A15 Mo3Ge (Pm-3n) / GGA-PBEsol (remark: not checked against measurements) / ρ₀λ figure of merit in the constant-mean-free-path approximation: 9.42 ×10⁻¹⁶ Ω m²
gas-phase reaction Co2(CO)8 → Co2(CO)7 + CO / a collision-limit estimate on PBE0-D3(BJ) with Lindemann falloff (remark: not checked against measurements; a ground state's spin is unsure; the products need a change of spin) / lg(k_upper / s⁻¹) at 300 °C, 100 Pa of N2: 6.8
amorphous In-Ga-Zn oxide (In:Ga:Zn = 2:3:1), In atom (bonded to 5 O at 2.07 to 2.28 Å), defect-free, quenched sample 2 / r²SCAN with semicore states (remark: such values missed their lab check, which had only other elements; a learned potential made the glass) / C_Q (e²qQ/h) of ¹¹⁵In: 253 MHz
scission of the Si-N bond of Si(NH2)2(OH)-NHSiH3 (a Si3N4 model cluster) by HF2⁻ in aqueous solution, 3 extra explicit H2O, [etchant] = 1 M, associative pathway / r²SCAN-D4/SMD//B3LYP-D4 (remark: this method missed its lab check) / G_rel of the reactant complex (RC) at 25 °C, with the infinitely separated reactants set to zero: 2.5 kJ mol⁻¹ / first transition-state free energy referenced to the reactants at infinite separation (silicon–fluorine bond formation, 25 °C): 31.5 kJ mol⁻¹ / G(first intermediate, adduct) − G(separated reactants) at 25 °C: -39.9 kJ mol⁻¹ / G(INT2, adduct) − G(separated reactants) at 25 °C: 32.8 kJ mol⁻¹ / ΔG(separated reactants → adduct IM3) at 25 °C: 2.2 kJ mol⁻¹ / relative free energy of the product complex (PC) at 25 °C, with the sum of the isolated reactants set to zero: -55.1 kJ mol⁻¹